{"compound": "AlIn₂GaAs₂P₂", "space_group": "Cmm2", "method": "HSE06", "remark": "doubtful: it includes the strain energy of another functional's geometry", "energy of mixing ΔE_mix (reference states: AlIn₂GaAs₄ and AlIn₂GaP₄, both in space group P4̄2m) [meV per atom]": 6.508}
{"compound": "SnPtSe₄", "space_group": "P3̄m1", "system": "Cr_{Pt}, substitution level 1/4", "method": "rVV10", "energy of substitution [eV]": 0.22}
{"compound": "Mg₂ZnO₃", "space_group": "C2/m", "method": "PBEsol+D3", "computed band gap [eV]": 2.73}
{"compound": "C49 TiSi₂", "space_group": "Cmcm", "method": "r²SCAN", "mean density of states in a window of roughly ±0.2 eV centred on EF [states/eV per atom]": 0.242}
{"compound": "WMoTe4", "space_group": "Pmmn", "method": "optB88-vdW", "electron effective mass [mₑ]": 0.65}
{"compound": "Sr₂BN₂Br", "space_group": "R3̄m", "system": "neutral Vac_{Sr}, 24 atoms/cell", "method": "r²SCAN", "computed max. energy gap near EF [eV]": 2.379, "computed HOMO-LUMO gap [eV]": 0.644}
{"compound": "PbGe₃(112̄0) surface", "space_group": "P3m1", "system": "film 4.2 angstroms in thickness", "method": "r²SCAN", "computed band gap [eV]": 0.54}
{"compound": "In₄GaAlAs₂P₄", "space_group": "Cm", "method": "LAK", "energy of mixing ΔE_mix (reference states: In₄GaAlAs₆ and In₄GaAlP₆, both in space group Cm) [meV per atom]": 7.623}
{"compound": "KI", "system": "(001) film, about 10 Å thick, with Rb for the outermost K", "method": "PW91", "computed band gap [eV]": 4.05}
{"compound": "SnGe", "space_group": "P3m1", "system": "P_{Ge} (site 1 of 3), substitution level 1/12", "method": "MACE-MPA-0 (machine-learned potential)", "energy of substitution [eV]": 0.00}
{"compound": "In₃GaSe₃S", "space_group": "P3m1", "system": "Sb_{Se} (site 2 of 3), substitution level 1/12", "method": "PBE+D3(BJ)", "remark": "doubtful", "total magnetization of the cell [μ_B]": 0.222, "maximum local spin moment [μ_B]": 0.043}
{"compound": "SnSi5", "space_group": "P3m1", "system": "(11-20) surface, 6.0 Å film, hydrogen-capped", "method": "PBE0", "valence band maximum below the vacuum level [eV]": 5.61}
{"compound": "Hf₂SnS₆", "space_group": "C2/m", "method": "r²SCAN", "computed band gap [eV]": 1.03}
{"compound": "Si₂GeSn", "space_group": "P4̄m2", "system": "neutral Si_{Ge}, 32-atom host supercell, chemical potentials taken from the elemental phases", "method": "MACE-MPA-0 (machine-learned potential)", "defect formation enthalpy ΔHf [eV]": 0.00}
{"compound": "Sn₂Si₅Ge₇", "space_group": "Imm2", "system": "neutral Vac_{Sn}, 28-atom host supercell, chemical potentials taken from the elemental phases", "method": "PET-MAD-S 1.6 (machine-learned potential)", "defect formation enthalpy ΔHf [eV]": 2.53}
{"compound": "Pb2SnSe3", "space_group": "Immm", "system": "(100) surface, 4.3 Å film", "method": "r²SCAN", "EA [eV]": 3.24}